First-principles data

compound	case	functional	remark	result
aqueous cleavage of the Si-O bond of SiF3-OAs(OH)2 (a cluster model of arsenic-doped oxide) by HF with H3O⁺	extra explicit H2O: 3, etchant: 1 mol/L, preassociated, mechanism: associative	LC-ωPBE-D3(BJ)/SMD//B3LYP-D4	this method missed its lab check	maximum Gibbs energy rise from the reactants or any minimum to a later transition state at 25 °C 36.6 kJ/mol; log10(k_Eyring/s⁻¹) per bond at 25 °C with 1 mol/L pre-associated etchant 6.4
Si–O bond cleavage in Si(OH)2F-OSiH3 (a cluster model of SiO2) by H3PO4 together with H3O⁺ in aqueous solution	1 M pre-complexed etchant, +3 explicit H2O, associative route, alternative to the lowest route found	ωB97M-V/C-PCM//B3LYP-D4	this method missed its lab check	maximum Gibbs energy rise from the reactants or any minimum to a later transition state at 25 °C 79.6 kJ/mol